Simulation summary

Calculations on AlO3Sn (#162) with r2SCAN yield a maximum phonon wavenumber of 792 cm⁻¹, a highest longitudinal-optic mode frequency at the Brillouin zone centre of 787 cm⁻¹, a phonon band center of 418 cm⁻¹, a Θ_D from the first moment of the phonon DOS of 802 K, a widest gap in the phonon density of states of 22 cm⁻¹ and a zero-point energy of 77.7 meV per atom.
With r2SCAN, we obtain for strontium tellurate (SrTeO4) (#60) a maximum phonon wavenumber of 792 cm⁻¹, a highest longitudinal-optic mode frequency at the Brillouin zone centre of 792 cm⁻¹, a phonon band center of 362 cm⁻¹, a Θ_D from the first moment of the phonon DOS of 695 K, a widest gap in the phonon density of states of 43 cm⁻¹ and a zero-point energy of 67.4 meV per atom.
With r2SCAN, we obtain for LaRhGe2 (Cmcm) a maximum phonon wavenumber of 253 cm⁻¹, a phonon band center of 140 cm⁻¹, a Θ_D from the first moment of the phonon DOS of 268 K, a widest gap in the phonon density of states of 0 cm⁻¹, a zero-point energy of 26.0 meV per atom and a specific isochoric heat capacity c_v at T = 298 K of 0.247 J/(g K).
Calculations on O12Ru2Y5 (#12) with r2SCAN yield a maximum phonon wavenumber of 737 cm⁻¹, a phonon band center of 349 cm⁻¹, a Θ_D from the first moment of the phonon DOS of 669 K, a widest gap in the phonon density of states of 0 cm⁻¹, a zero-point energy of 64.9 meV per atom and a specific isochoric heat capacity c_v at T = 298 K of 0.439 J/(g K).
With r2SCAN, we obtain for Lu2O4 (#12) a maximum phonon wavenumber of 914 cm⁻¹, a phonon band center of 342 cm⁻¹, a Θ_D from the first moment of the phonon DOS of 656 K, a widest gap in the phonon density of states of 306 cm⁻¹, a zero-point energy of 63.6 meV per atom and a specific isochoric heat capacity c_v at T = 298 K of 0.283 J/(g K).
Calculations on ordered SrSe0.2S0.8 (#12) with r2SCAN+rVV10 yield a maximum phonon wavenumber of 282 cm⁻¹, a highest longitudinal-optic mode frequency at the Brillouin zone centre of 282 cm⁻¹, a phonon band center of 154 cm⁻¹, a Θ_D from the first moment of the phonon DOS of 296 K, a widest gap in the phonon density of states of 0 cm⁻¹ and a zero-point energy of 28.7 meV per atom.
Calculations on F7ThTl3 (#63) with r2SCAN yield a maximum phonon wavenumber of 473 cm⁻¹, a phonon band center of 166 cm⁻¹, a Θ_D from the first moment of the phonon DOS of 318 K, a widest gap in the phonon density of states of 39 cm⁻¹, a zero-point energy of 30.8 meV per atom and a specific isochoric heat capacity c_v at T = 298 K of 0.261 J/(g K).
Calculations on MnNdOSb (#129) with r2SCAN yield a maximum phonon wavenumber of 512 cm⁻¹, a highest longitudinal-optic mode frequency at the Brillouin zone centre of 495 cm⁻¹, a phonon band center of 196 cm⁻¹, a Θ_D from the first moment of the phonon DOS of 377 K, a widest gap in the phonon density of states of 62 cm⁻¹ and a zero-point energy of 36.5 meV per atom.
With r2SCAN, we obtain for Sc4BCl6 (Pbam) (remark: may be too low, without LO-TO splitting) a maximum phonon wavenumber of 558 cm⁻¹.
Calculations on I12La6NaOs (#148) with r2SCAN+rVV10 (remark: may be too low, without LO-TO splitting) yield a maximum phonon wavenumber of 164 cm⁻¹.
With r2SCAN, we obtain for scottyite (BaCu2O7Si2) a maximum phonon wavenumber of 1018 cm⁻¹, a highest longitudinal-optic mode frequency at the Brillouin zone centre of 1018 cm⁻¹, a phonon band center of 426 cm⁻¹, a Θ_D from the first moment of the phonon DOS of 818 K, a widest gap in the phonon density of states of 137 cm⁻¹ and a zero-point energy of 79.3 meV per atom.
With r2SCAN+rVV10, we obtain for BaMg2Se3 (#71) a maximum phonon wavenumber of 339 cm⁻¹, a highest longitudinal-optic mode frequency at the Brillouin zone centre of 339 cm⁻¹, a phonon band center of 151 cm⁻¹, a Θ_D from the first moment of the phonon DOS of 289 K, a widest gap in the phonon density of states of 0 cm⁻¹ and a zero-point energy of 28.1 meV per atom.
Calculations on Rb2Mn3S4 (Ibam) with r2SCAN+rVV10 yield a maximum phonon wavenumber of 347 cm⁻¹, a highest longitudinal-optic mode frequency at the Brillouin zone centre of 347 cm⁻¹, a phonon band center of 176 cm⁻¹, a Θ_D from the first moment of the phonon DOS of 338 K, a widest gap in the phonon density of states of 36 cm⁻¹ and a zero-point energy of 32.8 meV per atom.
With r2SCAN, we obtain for TiRuRhGa (F-43m) (remark: may be too low, without LO-TO splitting) a maximum phonon wavenumber of 339 cm⁻¹.
Calculations on magnesium silver antimonide (MgAgSb) (#216) with r2SCAN yield a maximum phonon wavenumber of 235 cm⁻¹ and a highest longitudinal-optic mode frequency at the Brillouin zone centre of 234 cm⁻¹.
Calculations on CdInPSe (R3m) with r2SCAN+rVV10 yield a maximum phonon wavenumber of 344 cm⁻¹, a highest longitudinal-optic mode frequency at the Brillouin zone centre of 333 cm⁻¹, a phonon band center of 164 cm⁻¹, a Θ_D from the first moment of the phonon DOS of 316 K, a widest gap in the phonon density of states of 76 cm⁻¹ and a zero-point energy of 30.6 meV per atom.
With r2SCAN+rVV10, we obtain for wurtzite-stannite Ag2HgSe4Sn (remark: may be too low, without LO-TO splitting) a maximum phonon wavenumber of 244 cm⁻¹.
Calculations on MgO12W4 (#111) with r2SCAN+U (remark: has imaginary modes; may be too low, without LO-TO splitting) yield a maximum phonon wavenumber of 921 cm⁻¹.
Calculations on triclinic neodymium orthoborate with r2SCAN yield a maximum phonon wavenumber of 1448 cm⁻¹, a highest longitudinal-optic mode frequency at the Brillouin zone centre of 1448 cm⁻¹, a phonon band center of 494 cm⁻¹, a Θ_D from the first moment of the phonon DOS of 948 K, a widest gap in the phonon density of states of 215 cm⁻¹ and a zero-point energy of 91.9 meV per atom.
Calculations on AlGd3MgS7 (#173) with r2SCAN yield a maximum phonon wavenumber of 490 cm⁻¹, a highest longitudinal-optic mode frequency at the Brillouin zone centre of 489 cm⁻¹, a phonon band center of 215 cm⁻¹, a Θ_D from the first moment of the phonon DOS of 412 K, a widest gap in the phonon density of states of 65 cm⁻¹ and a zero-point energy of 40.0 meV per atom.
Calculations on N12OP6Zn4 (#217) with r2SCAN yield a maximum phonon wavenumber of 1156 cm⁻¹, a highest longitudinal-optic mode frequency at the Brillouin zone centre of 1156 cm⁻¹, a phonon band center of 557 cm⁻¹, a Θ_D from the first moment of the phonon DOS of 1068 K, a widest gap in the phonon density of states of 25 cm⁻¹ and a zero-point energy of 103.6 meV per atom.
With r2SCAN+U, we obtain for F5O7V4 (#1) a maximum phonon wavenumber of 1051 cm⁻¹, a highest longitudinal-optic mode frequency at the Brillouin zone centre of 1050 cm⁻¹, a phonon band center of 384 cm⁻¹, a Θ_D from the first moment of the phonon DOS of 737 K, a widest gap in the phonon density of states of 84 cm⁻¹ and a zero-point energy of 71.5 meV per atom.
Calculations on SSe2Zr (#11) with r2SCAN+rVV10 yield a maximum phonon wavenumber of 433 cm⁻¹, a highest longitudinal-optic mode frequency at the Brillouin zone centre of 420 cm⁻¹, a phonon band center of 184 cm⁻¹, a Θ_D from the first moment of the phonon DOS of 353 K, a widest gap in the phonon density of states of 129 cm⁻¹ and a zero-point energy of 34.2 meV per atom.
With r2SCAN+rVV10, we obtain for ordered MgTe0.2Se0.8 (#156) a maximum phonon wavenumber of 337 cm⁻¹, a highest longitudinal-optic mode frequency at the Brillouin zone centre of 337 cm⁻¹, a phonon band center of 185 cm⁻¹, a Θ_D from the first moment of the phonon DOS of 354 K, a widest gap in the phonon density of states of 69 cm⁻¹ and a zero-point energy of 34.3 meV per atom.